Computed values

SnHg3Se2Te2 (Fmm2)
functional: DFT (PBEsol)
V/N: 25.8 Å3/atom

ordered Ta0.5Nb0.5Ge0.5Si1.5 (P4mm)
functional: SevenNet-0 (machine-learned potential)
V/N: 15.5 Å3/atom

LaY4Si2O12 (C2/m)
functional: SevenNet-0 (machine-learned potential)
Debye temperature from elastic constants: 509.6 K

AgCuNi2O4 (P-6m2)
functional: HSE03
V/N: 11.0 Å3/atom